First-principles data

## orthorhombic intermetallic SrCa5Sn10 (Amm2)
r²SCAN results
DOS near E_F (about ±0.4 eV): 0.367 states/eV per atom
polycrystalline shear modulus in the Voigt-Reuss-Hill approximation: 19.82 GPa
Young's modulus (Voigt–Reuss–Hill average): 50.74 GPa
energy relative to the composition-weighted average of Sr3Sn5 and Ca3Sn5 in their Cmcm forms: 11.39 meV/atom
Poisson's ratio ν_H in the Hill approximation: 0.280
longitudinal sound speed in the polycrystalline material: 3.506 km s⁻¹

## monoclinic tantalum palladium sulfide Ta2PdS6 (C2/m), substitutional C impurity at the S site (C_S) (site 3 of 3), 1 in 18
r²SCAN+rVV10 results
DOS near E_F (about ±0.4 eV): 0.205 states/eV per atom